LAK on r2SCAN geometries run on amorphous-phase InGaZnO4, Zn atom (bonded to 5 O; 3.51 Å from the defect) at interstitial H (charge -1; as H on metal; nearest metals Ga at 1.6 Å, Zn at 1.8 Å, Zn at 2.9 Å, Ga at 3.1 Å and Zn at 3.5 Å) (remark: such values missed their lab check; a learned potential made the glass; usually not the lowest form at this charge; includes a lasting rearrangement of the glass) finished: ⁶⁷Zn C_Q = -9.5 MHz